Compound  Space group  System  Theory  Remark  Result
nickel monosilicide (NiSi)  I4_1/amd  -  HISS  -  density of states N(E) averaged over approximately EF ± 0.2 eV 0.290 states/eV per atom; mean magnitude of the group velocity on the Fermi surface 5.672 10⁵ m/s
scandium digermanide (ScGe2)  Cmcm  +3.6% uniaxial deformation along [001]  HISS  -  density of states N(E) averaged over approximately EF ± 0.2 eV 0.286 states/eV per atom; E(ε) − E(0) 12.25 meV atom⁻¹; uniaxial stress (+ tensile, − compressive) 6.104 GPa
CoSn  P63/mmc  -  HSE06  -  density of states N(E) averaged over approximately EF ± 0.2 eV 0.342 states/eV per atom; mean magnitude of the group velocity on the Fermi surface 7.315 10⁵ m/s
InIr7  Fm-3m  -  LDA (VWN)  doubtful  density of states N(E) averaged over approximately EF ± 0.2 eV 0.793 states/eV per atom
CaCo2SiSn  I4mm  -  BEEF-vdW  -  density of states N(E) averaged over approximately EF ± 0.2 eV 0.476 states/eV per atom
Al2TaW5  P-4m2  -  PBEsol  -  density of states N(E) averaged over approximately EF ± 0.2 eV 0.302 states/eV per atom; GH 143.5 GPa; Hill Young's modulus EH 362.5 GPa; elastic stiffness coefficient c11 513.5 GPa; elastic stiffness coefficient c12 127.0 GPa; elastic stiffness coefficient c13 130.3 GPa
SnZn3  R-3m  -  LDA  -  density of states N(E) averaged over approximately EF ± 0.2 eV 0.319 states/eV per atom; mean magnitude of the group velocity on the Fermi surface 10.88 10⁵ m/s
BaAl  I4/mmm  -  PBEsol  -  density of states N(E) averaged over approximately EF ± 0.2 eV 0.825 states/eV per atom
Nb2RuAg  P4/mmm  on the lattice of Nb2RuNi  HSE06  -  density of states N(E) averaged over approximately EF ± 0.2 eV 0.622 states/eV per atom; mean magnitude of the group velocity on the Fermi surface 5.950 10⁵ m/s
In3RhGa2  Immm  on the lattice of Mg3RhGa2  r2SCAN+rVV10  -  density of states N(E) averaged over approximately EF ± 0.2 eV 0.398 states/eV per atom
AlYLaMg  F-43m  -  r2SCAN  -  density of states N(E) averaged over approximately EF ± 0.2 eV 0.599 states/eV per atom; mean magnitude of the group velocity on the Fermi surface 3.223 10⁵ m/s
YCaSe2  P4/mmm  -  M06-SX  -  density of states N(E) averaged over approximately EF ± 0.2 eV 0.217 states/eV per atom; mean magnitude of the group velocity on the Fermi surface 10.96 10⁵ m/s
CrMgO2  P4/mmm  -  r2SCAN+rVV10  not the ground state  density of states N(E) averaged over approximately EF ± 0.2 eV 0.207 states/eV per atom; mean magnitude of the group velocity on the Fermi surface 4.707 10⁵ m/s; spin polarisation near the Fermi level 91.37 %; maximum local spin moment 3.779 μ_B
GaRu3  I4/mmm  at the lattice parameters of Mn3Ga  r2SCAN  -  density of states N(E) averaged over approximately EF ± 0.2 eV 1.343 states/eV per atom; mean magnitude of the group velocity on the Fermi surface 3.103 10⁵ m/s
Ga6AuLa  P4/mmm  ε_biax = +2% in the (100) plane, all other strains zero  r2SCAN+rVV10  -  density of states N(E) averaged over approximately EF ± 0.2 eV 0.262 states/eV per atom
AlGa3N3As  Cm  -  PBEsol  -  density of states N(E) averaged over approximately EF ± 0.2 eV 0.081 states/eV per atom
AuCaSr2  Amm2  -  HSE06  -  density of states N(E) averaged over approximately EF ± 0.2 eV 0.595 states/eV per atom; mean magnitude of the group velocity on the Fermi surface 4.079 10⁵ m/s
PtIrW2  Cmmm  -  OFR2  -  density of states N(E) averaged over approximately EF ± 0.2 eV 0.583 states/eV per atom; mean magnitude of the group velocity on the Fermi surface 4.833 10⁵ m/s; energy relative to the Pmm2 phase 55.02 meV atom⁻¹
Ni3CuRh2  Cmmm  -  r2SCAN+rVV10  -  density of states N(E) averaged over approximately EF ± 0.2 eV 1.083 states/eV per atom; spin polarisation near the Fermi level -53.58 %; maximum local spin moment 0.892 μ_B
BaGa2Ge2  I4/mmm  on the lattice of BaSn2Ge2  PBEsol  -  density of states N(E) averaged over approximately EF ± 0.2 eV 0.606 states/eV per atom; isotropically averaged Drude plasma energy 4.799 eV; ωp (basal plane) 5.372 eV; intraband plasma energy for polarisation parallel to the c axis 3.369 eV; directionally averaged resistivity–mean free path product 14.50 10⁻¹⁶ Ω m²; ρλ perpendicular to the c-axis 12.42 10⁻¹⁶ Ω m²
Sc2ZrN3  P-3m1  -  WC  -  density of states N(E) averaged over approximately EF ± 0.2 eV 0.177 states/eV per atom
Lu3CdN  Pm-3m  -  PBEsol  -  density of states N(E) averaged over approximately EF ± 0.2 eV 0.843 states/eV per atom; GH 72.04 GPa; Hill Young's modulus EH 173.8 GPa; elastic stiffness coefficient c11 195.7 GPa; elastic stiffness coefficient c12 50.23 GPa; elastic stiffness coefficient c44 71.58 GPa
SnInTi6  P-6m2  -  HISS  -  density of states N(E) averaged over approximately EF ± 0.2 eV 0.490 states/eV per atom
LiAu3Lu4  P4/mmm  -  HSE12s  -  density of states N(E) averaged over approximately EF ± 0.2 eV 0.478 states/eV per atom